Computed values

DFT-PBE predicts that HfS8Ti2V [Pmmm, #47] (under biaxial strain of -1% in the (100) plane) has a unit-cell edge length a of 3.499 Å, a cell parameter along the b axis of 8.279 Å, a c lattice constant of 8.321 Å, a D_calc of 4.008 g/cm³, an average nearest-neighbor distance of 2.394 Å and a shortest center-to-vertex distance in the Ti coordination polyhedron of 2.364 Å.

DFT-PBEsol predicts that B8CuMn [C2/m, #12] (under 3 GPa) has a unit-cell edge length a of 7.070 Å, a cell parameter along the b axis of 2.972 Å, a c lattice constant of 7.269 Å, a D_calc of 4.476 g/cm³, an average nearest-neighbor distance of 1.763 Å and a shortest center-to-vertex distance in the Cu coordination polyhedron of 2.027 Å.

Experimentally, SZn (R3m) has a = 3.82, c = 46.8 Å (15R, hexagonal axes). Experimentally, SZn (wurtzite, P63mc) has a density of 4.0859 g/cm³ (298 K, X-ray diffraction). DFT-PBE predicts that 15R-SZn has a unit-cell edge length a of 3.849 Å, a c lattice constant of 47.22 Å, a D_calc of 4.007 g/cm³, an average nearest-neighbor distance of 2.357 Å, a shortest center-to-vertex distance in the S coordination polyhedron of 2.357 Å and a first-shell S bond distance (max.) of 2.363 Å.

DFT-PBEsol gives GeO6Si2 [C222, #21] (under 6 GPa) a unit-cell edge length a of 5.069 Å, a cell parameter along the b axis of 8.793 Å, a c lattice constant of 5.633 Å, a D_calc of 2.974 g/cm³, an average nearest-neighbor distance of 1.615 Å and a shortest center-to-vertex distance in the Si coordination polyhedron of 1.598 Å.

DFT-PBEsol predicts that CaO6PbTi2 [P4mm, #99] (+1.2% [110] uniaxial strain) has a unit-cell edge length a of 3.873 Å, a c lattice constant of 8.030 Å, a D_calc of 6.053 g/cm³, an average nearest-neighbor distance of 2.001 Å, a shortest center-to-vertex distance in the Pb coordination polyhedron of 2.565 Å and a first-shell Pb bond distance (max.) of 2.779 Å.

DFT-PBE predicts that CdMgTe3Zn [P3m1, #156] (under biaxial strain of -0.5% in the (0001) plane) has a unit-cell edge length a of 4.521 Å, a c lattice constant of 11.24 Å, a D_calc of 4.883 g/cm³, an average nearest-neighbor distance of 2.755 Å, a shortest center-to-vertex distance in the Mg coordination polyhedron of 2.789 Å and a first-shell Mg bond distance (max.) of 2.813 Å.

DFT-PBEsol gives As2Ga3P [P3m1, #156] a unit-cell edge length a of 3.936 Å, a c lattice constant of 19.47 Å, a D_calc of 4.958 g/cm³, an average nearest-neighbor distance of 2.401 Å, a shortest center-to-vertex distance in the Ga coordination polyhedron of 2.366 Å and a first-shell Ga bond distance (max.) of 2.459 Å.

PBE+U gives Bi2CoO6 [P1, #1] a unit-cell edge length a of 5.061 Å, a cell parameter along the b axis of 8.936 Å and a c lattice constant of 8.949 Å.

When O2Sn (tetragonal, hexagonal or orthorhombic) at ambient pressure is measured, the density is 6.95 g/cm³. DFT-PBE predicts that pyrite-type O2Sn [Pa-3, #205] (under 8 GPa) has a unit-cell edge length a of 5.093 Å, a D_calc of 7.579 g/cm³, an average nearest-neighbor distance of 2.080 Å, a shortest center-to-vertex distance in the O coordination polyhedron of 2.080 Å, a first-shell O bond distance (max.) of 2.080 Å and a relative volume change of -3.677 %.

DFT-PBEsol gives FMnSbSr [P4/nmm, #129] (-1.5% [001] uniaxial strain) a unit-cell edge length a of 4.230 Å, a c lattice constant of 9.227 Å, a D_calc of 5.700 g/cm³, an average nearest-neighbor distance of 2.570 Å, a shortest center-to-vertex distance in the Mn coordination polyhedron of 2.652 Å and a first-shell Mn bond distance (max.) of 2.991 Å.

Experiment gives AlCu (C2/m) a density of 5.31 g/cm³ (η). DFT (LDA) gives η2-AlCu (C2/m symmetry prior to optimization) a unit-cell edge length a of 11.82 Å, a cell parameter along the b axis of 4.017 Å, a c lattice constant of 6.767 Å, a D_calc of 5.703 g/cm³, an average nearest-neighbor distance of 2.418 Å and a cell angle beta (conventional cell) of 124.9 deg.

DFT (LDA) gives SnGe3 [P3m1] (+1% uniaxial strain along [0001]) a unit-cell edge length a of 4.089 Å, a c lattice constant of 13.85 Å, a D_calc of 5.574 g/cm³, an average nearest-neighbor distance of 2.511 Å, a shortest center-to-vertex distance in the Ge coordination polyhedron of 2.451 Å and a first-shell Ge bond distance (max.) of 2.637 Å.

DFT-PBEsol gives Al5Co3 [Pm, #6] (under biaxial strain of +2% in the (001) plane) a unit-cell edge length a of 4.358 Å, a cell parameter along the b axis of 2.819 Å, a c lattice constant of 8.680 Å, a D_calc of 5.011 g/cm³, an average nearest-neighbor distance of 2.423 Å and a shortest center-to-vertex distance in the Al coordination polyhedron of 2.356 Å.

DFT-PBEsol gives BiSbO4 [P21/c] (-1.5% biaxial strain in the (001) plane) a unit-cell edge length a of 5.656 Å, a cell parameter along the b axis of 8.452 Å, a c lattice constant of 7.792 Å, a D_calc of 7.471 g/cm³, an average nearest-neighbor distance of 2.000 Å and a shortest center-to-vertex distance in the O coordination polyhedron of 1.917 Å.

DFT-PBEsol predicts that MnFeCr4S8 [F-43m] (remark: not the ground state) has a unit-cell edge length a of 9.889 Å, a D_calc of 3.951 g/cm³, an average nearest-neighbor distance of 2.322 Å, a shortest center-to-vertex distance in the Mn coordination polyhedron of 2.317 Å and a first-shell Mn bond distance (max.) of 2.317 Å.

DFT (LDA) gives ordered Ge1.5Si1.5N4 [R3, #146] (under biaxial strain of +0.8% in the (0001) plane) a unit-cell edge length a of 9.416 Å, a c lattice constant of 5.712 Å, a D_calc of 4.705 g/cm³, an average nearest-neighbor distance of 1.766 Å, a shortest center-to-vertex distance in the Si coordination polyhedron of 1.731 Å and a first-shell Si bond distance (max.) of 1.792 Å.